- Pb₃AsI₃ in No. 11: r2SCAN+rVV10 calculated E_g 0.8 eV
- Cu₂ZnGeTe₄ in No. 82: HSE06+D3 calculated E_g 0.7 eV